Simulation summary

When the band of the antisymmetric C-H stretch of CH3 bonded to N (mixed with the symmetric C-H stretch of CH3 bonded to C; the lower in wavenumber of 2 such; one mode per cell) at the reacting site after the step O-H* + (O)2Hf(NEtMe)2* → (O)3Hf(NEtMe)* + HNEtMe (earlier: Hf(NEtMe)4 binds at O-H and loses NEtMe as HNEtMe, then the grafted group loses NEtMe as HNEtMe to another O-H) on a-SiO₂ with 4.1 surface OH sites per nm² (1.5 nm² surface cell) is calculated with PBEsol (remark: not checked against measurements; one small patch, and a learned potential made the glass; the product may have lower forms; rough, from few k-points), the infrared intensity (per cell, summed over both in-plane directions) is 13 km/mol.
We ran PBEsol on the band of the scissor of CH2 bonded to C and Ga (2 modes per cell) at the reacting site after the step O-H* + GaEt3 → O-GaEt2* + C2H6 on hydroxylated (1̄11) surface of monoclinic HfO₂ with 2.3 terminal OH/nm² and 2.3 bridging OH/nm² (1.3 nm² surface cell) (remark: not checked against measurements; the product may have lower forms; rough, from few k-points) and found that its infrared intensity (per cell, summed over both in-plane directions) is 1.0 km/mol.
When the band of the in-plane vibration of H bonded to three W (mixed with the up-and-down vibration of H bonded to three W; the higher in wavenumber of 2 such; one mode per cell) at the reacting site after the step aniline → NHPh* + H* (aniline dissociates at a bond to H) on adsorbate-free W(110) (1.1 nm² surface cell) is calculated with r2SCAN+rVV10 (remark: not checked against measurements; the product may have lower forms), the infrared intensity (per cell, field normal to the surface) is 0.0 km/mol.
When the band of the antisymmetric deformation of GeH3 bonded to Ge (2 modes per cell) at the reacting site after the step Ge2H6(g) → Ge2H5* + H* (at two bonded surface atoms (bare Si and bare Si)) on Si(110) covered with hydrogen except at the reacting site (1.3 nm² surface cell) is calculated with rev-vdW-DF2 (remark: not checked against measurements; the product may have lower forms), the infrared intensity (per cell, field normal to the surface) is 22 km/mol.
When the band of the Ga-O stretch of O bonded to Ga and Si (one mode per cell) at the reacting site before the step O-H* + O-SiH2(NEt2)* → (O)2SiH2* + HNEt2 (earlier: SiH2(NEt2)2 binds at O-H and loses NEt2 as HNEt2) on a-InGaZnO₄ with 6.9 surface OH sites per nm² (1.2 nm² surface cell) is calculated with PBEsol (remark: not checked against measurements; one small patch, and a learned potential made the glass; rough, from few k-points), the infrared intensity (per cell, summed over both in-plane directions) is 12 km/mol.
We ran PBEsol on the band of the antisymmetric C-H stretch of CH2 bonded to C and Ir (one mode per cell) at the reacting site before the step ZnEt* → Zn* + Et* (earlier: ZnEt2 dissociates at its bond to Et) on adsorbate-free Ir(111) (1.0 nm² surface cell) (remark: not checked against measurements) and found that its infrared intensity (per cell, field normal to the surface) is 0.0 km/mol.
We ran PBEsol on the band of the antisymmetric deformation of CH3 bonded to Ru and Si (the lower in wavenumber of 2 such; 2 modes per cell) at the reacting site before the step SiMe3* → SiMe2* + Me* (earlier: SiMe3(NMe2) dissociates at its bond to NMe2) on bare Ru(0001) (1.0 nm² cell) (remark: not checked against measurements) and found that its infrared intensity (per cell, field normal to the surface) is 0.0 km/mol.
When the band of the antisymmetric Zr-O stretch of O bonded to Hf and two Zr (mixed with the skeletal bend at Hf bonded to three Cl and three O; one mode per cell) at the reacting site after the step O-H* + HfCl4 → O-HfCl3* + HCl on hydroxylated (001) surface of monoclinic ZrO₂ with 7.5 bridging OH groups per nm² (1.1 nm² surface cell) is calculated with r2SCAN+rVV10 (remark: not checked against measurements; the product may have lower forms; less sure, as it couples to atoms that were held), the infrared intensity (per cell, field normal to the surface) is 11 km/mol.